The reaction Zn-O + HCl → Zn-Cl + H-O of one molecule with one Zn-O bond in a-InGaZnO4 (at a representative 1.98 Å Zn–O bond, attacked Zn coordinated by 4 O, leaving O by 3 Zn and 1 In at 86°, 109° and 114° to the bond) was studied in r²SCAN on r²SCAN+rVV10 geometries (remark: the same calculation in r2SCAN+rVV10 missed its lab check on reaction energies; a learned potential made the glass; other bonds change too; the search is unsure in glasses with a metal; the molecule falls apart with no barrier; the attacked bond doesn't fully break; includes a lasting rearrangement of the glass), where its energy of reaction from the separated gas molecule and glass, negative when energetically favored equals 1.05 eV. a bilayer of MoSiGeN4 (N-Si-N-Mo-N-Ge-N from the bottom) on MoSiGeN4 (N-Ge-N-Mo-N-Si-N from the bottom) midway between AbBcBbA BcCaCcB and AbBcBbA CaAbAaC stacking (sites labeled bottom to top, uppercase for anions and lowercase for cations) was studied in LDA (remark: not checked against measurements), where its E − E(AbBcBbA BcCaCcB) equals 11.63 meV per unit cell and its interlayer separation measured between the facing planes of atoms equals 3.100 Å. Within r²SCAN+rVV10//rev-vdW-DF2, the loss of one N atom from adsorbed N2O to the Rh(111) surface, leaving NO* and N*, at an oxygen precoverage of 9.9 atoms per nm² (surface cell area 1.01 nm²) (remark: the same calculation in rev-vdW-DF2 missed its lab check on clean surfaces' barriers; the layer rearranges into a higher form than its reference, and a lower one may exist; the barrier may be far too high, as the path may not begin at the reactant's lowest pose; the search may have missed a lower arrangement of the layer; the saddle is mainly another motion than the bond's breaking; the slab's lower magnetic state isn't used) is found to have a reverse activation barrier from the separately adsorbed products of 1.49 eV. Within r2SCAN, the (Ge_Si–S_Si) defect complex in c-silicon (spin state with total moment 1 μB for defect charge +1 and 0 μB for defect charge 0) is found to have a mass-weighted lattice relaxation ΔQ between the +1 and 0 charge states of 0.83 amu^½ Å and a maximum atomic displacement between charge states +1 and 0 of 0.08 Å.